First-principles data

HfNi₂Pd (space group No. 123)
functional: r2SCAN meta-GGA
CIELAB lightness L*: 83
CIELAB red-green coordinate a*: -2
b* value: 2
chroma (C*_ab): 3

TmFe₂Ge₂ (space group No. 139)
functional: r2SCAN meta-GGA
CIELAB lightness L*: 74
CIELAB red-green coordinate a*: 3
b* value: 7
chroma (C*_ab): 7

ScRuSn4 (space group I4/mcm)
functional: r2SCAN meta-GGA
CIELAB lightness L*: 79
CIELAB red-green coordinate a*: -1
b* value: 1
chroma (C*_ab): 2

Sc₃CoPd (space group No. 69)
functional: r2SCAN meta-GGA
CIELAB lightness L*: 75
CIELAB red-green coordinate a*: 0.00
b* value: 0.00
chroma (C*_ab): 0.00

Nb₂RhPd (space group No. 123)
functional: r2SCAN meta-GGA
CIELAB lightness L*: 84
CIELAB red-green coordinate a*: -2
b* value: 8
chroma (C*_ab): 8

Sr4Sn5Si2 (space group P2/m)
functional: r2SCAN meta-GGA
CIELAB lightness L*: 74
CIELAB red-green coordinate a*: 0.00
b* value: -1
chroma (C*_ab): 1

MgZrPd₂Ga₂ (space group No. 164)
functional: r2SCAN meta-GGA
CIELAB lightness L*: 73
CIELAB red-green coordinate a*: 2
b* value: -4
chroma (C*_ab): 5

LaMg2GeSi (space group I4mm)
functional: r2SCAN meta-GGA
CIELAB lightness L*: 77
CIELAB red-green coordinate a*: -1
b* value: 4
chroma (C*_ab): 4

NiPdPt (space group Cmcm)
functional: r2SCAN meta-GGA
CIELAB lightness L*: 86
CIELAB red-green coordinate a*: 1
b* value: 3
chroma (C*_ab): 3

Pd6Ag2BAs (space group R-3)
functional: r2SCAN meta-GGA
CIELAB lightness L*: 78
CIELAB red-green coordinate a*: -1
b* value: 1
chroma (C*_ab): 1

Pd₆Ag₅Zn (space group No. 65)
functional: r2SCAN meta-GGA
CIELAB lightness L*: 80
CIELAB red-green coordinate a*: 0.00
b* value: 5
chroma (C*_ab): 5

CaIr₆Ge₃Si (space group No. 187)
functional: r2SCAN meta-GGA
CIELAB lightness L*: 76
CIELAB red-green coordinate a*: 0.00
b* value: 5
chroma (C*_ab): 5

YPtSn (space group No. 189)
functional: r2SCAN meta-GGA
CIELAB lightness L*: 75
CIELAB red-green coordinate a*: 1
b* value: 5
chroma (C*_ab): 5

Sr3InN (space group Pm-3m)
functional: r2SCAN+rVV10
CIELAB lightness L*: 56
CIELAB red-green coordinate a*: 5
b* value: -1
chroma (C*_ab): 5

Pt₆AgAuB₂ (space group No. 191)
functional: r2SCAN meta-GGA
CIELAB lightness L*: 81
CIELAB red-green coordinate a*: 3
b* value: 3
chroma (C*_ab): 4

TiTaFe₂ (space group No. 123)
functional: r2SCAN meta-GGA
CIELAB lightness L*: 78
CIELAB red-green coordinate a*: 2
b* value: 1
chroma (C*_ab): 2